DFT results

Crystal	Case	Method	Remark	Standard deviation over samples of the minimum E_form plus long-range migration barrier, charge state +1 [eV]
interstitial H in amorphous In-Ga-O with an In/Ga atomic ratio of 1/5	E_F = E_CBM, μ = ½E(H2)	HSE06	a learned potential made the glass; the activation energy is too high, to judge by measurements	0.12
a-In-Ga-Zn-O (In:Ga:Zn = 5:1:3) containing an H_i defect	E_F = E_CBM, μ = ½E(H2)	HSE06	a learned potential made the glass; the activation energy is too high, to judge by measurements	0.07
interstitial H in amorphous In-Si oxide (In:Si = 14:1)	Fermi level at the conduction band minimum, against ½H2	r2SCAN	a learned potential made the glass; the activation energy is too high, to judge by measurements on In-Ga-Zn oxides	0.07